Calculations on a (100) slab of orthorhombic Tl2MnF5·H2O in Cmcm (top layer Tl, then F, from the bulk band edges) with r²SCAN+U+rVV10 yield an E_vac − E_CBM of 4.0 eV.

With DFT-HSE06, we obtain for the La_{Hf}-Ti_{Hf} associate in monoclinic HfO4Zr in Pc (atomically ordered alloy) (remark: the host may rearrange around La_Hf–Ti_Hf(+2); the host may rearrange around La_Hf(+2); the host may rearrange around Ti_Hf(+2)) a pairing energy (Fermi level at the host's own trapped hole's level, positive means attraction) of 0.17 eV.